Computed values

In0.0625Al0.3125Ga0.625Sb/In0.3125Al0.3125Ga0.375Sb heterojunction on In0.3125Ga0.6875Sb(001); HSE06 + spin-orbit coupling; CBO (In0.3125Al0.3125Ga0.375Sb relative to In0.0625Al0.3125Ga0.625Sb) -0.0103 eV; VBO (In0.0625Al0.3125Ga0.625Sb relative to In0.3125Al0.3125Ga0.375Sb) 0.0281 eV; calculated bandgap of In0.0625Al0.3125Ga0.625Sb 0.733 eV; calculated bandgap of In0.3125Al0.3125Ga0.375Sb 0.750 eV
GaAs0.625Sb0.375/In0.5625Al0.25Ga0.1875As on InP(001); HSE06 + spin-orbit coupling; CBO (In0.5625Al0.25Ga0.1875As relative to GaAs0.625Sb0.375) -0.146 eV; VBO (GaAs0.625Sb0.375 relative to In0.5625Al0.25Ga0.1875As) 0.491 eV; calculated bandgap of GaAs0.625Sb0.375 0.637 eV; calculated bandgap of In0.5625Al0.25Ga0.1875As 0.981 eV